Computed values

| formula | symmetry | case | functional | remark | surface formation energy [J m⁻²] |
|---|---|---|---|---|---|
| Hf2SiN4(310) slab | Fd-3m | - | r²SCAN | - | 1.45 |
| FeCoGe2 | P21 | (101) surface | r²SCAN | - | 1.15 |
| TaAlSi(111) slab | Fdd2 | - | r²SCAN | - | 2.02 |
| Sr3Ta2O8 | C2/c | (11-3) surface | r²SCAN | - | 0.66 |
| LiMg6AlO8 | Fm-3m | (100) surface | r2SCAN+rVV10 | - | 1.25 |
| Co5CdIn10(100) slab | Pm | - | r²SCAN | - | 0.77 |
| Li10Au3Zn4GaAl2As10(051) slab | C2 | - | r²SCAN | may be polar | 0.57 |
| KIn2Sb2(01-15) slab | R-3m | - | r2SCAN+rVV10 | - | 0.28 |
| SnBrF(091) slab | Pna21 | - | r²SCAN | - | 0.11 |
| NiTi2O5(001) slab | Cmcm | - | r²SCAN | - | 0.97 |
| Sn3Te2Se(12-32) slab | P3m1 | - | r2SCAN+rVV10 | - | 0.38 |
| K2CdGeSe4(012) slab | Pca21 | - | r2SCAN+rVV10 | - | 0.35 |
| KSb3S5(010) slab | P21/c | - | r2SCAN+rVV10 | - | 0.30 |
| Sr3PbO | P63/mmc | (10-11) surface | r²SCAN | may be polar | 0.71 |
| Pd3Pb2Sb(11-20) slab | P63/mmc | - | PBEsol | - | 0.92 |
| MgI2 | P42/mnm | (211) surface | r²SCAN | - | 0.11 |
| pyrite-type MgTe2(201) slab | Pa-3 | - | r2SCAN+rVV10 | - | 0.56 |
| AgCuMgGeTe4(112) slab | I-4 | - | r2SCAN+rVV10 | may be polar | 0.52 |
| LiLa2Lu5Pd4(001) slab | P4/mmm | - | r²SCAN | - | 0.55 |
| YBi(21-31) slab | P-6m2 | - | r²SCAN | perhaps lowered by a distortion | 0.83 |
| LiMg4HgSi(100) slab | P4/mmm | - | r²SCAN | - | 0.80 |
| LiSi3B2(100) slab | Cm | - | r²SCAN | - | 0.73 |
| Hf2O3 | P-4m2 | (100) surface | r²SCAN | - | 1.59 |
| LuGa(BO3)2 | R-3 | (2-1-16) surface | r²SCAN | - | 1.09 |